| Crystal | Space group | Case | Method | Remark | Direction-averaged hole mass mh (harmonic mean) [mₑ] |
|---|---|---|---|---|---|
| K₂HgGeSe₄ | I4̄2m | - | DFT (PBEsol) | doubtful | 0.999 |
| InSbO₃ | R3̄ | freestanding sheet, 2-layer slab | r2SCAN+D3(BJ) | - | 2.052 |
| ZrHf₂Se₃S₃ | Cm | - | DFT-LDA | - | 0.606 |
| GeO | Pca2₁ | freestanding sheet, 1-layer | rVV10 | - | 4.802 |
| ordered GaTe₀.₆₂₅Se₀.₃₇₅ | Pm | - | rev-vdW-DF2 | doubtful: the gap is so narrow that the bands may be inverted | 0.137 |
| TeSe2 | C2 | sheet, 5 layers | HISS | doubtful | 0.447 |
| ordered In₀.₅Ga₀.₅S₀.₂₅Se₀.₇₅ | Pm | freestanding sheet, 1-layer | PBEsol+D3(BJ) | doubtful | 3.228 |
| CdCl₂ | R3̄m | freestanding sheet, 1-layer | DFT-LDA | - | 1.004 |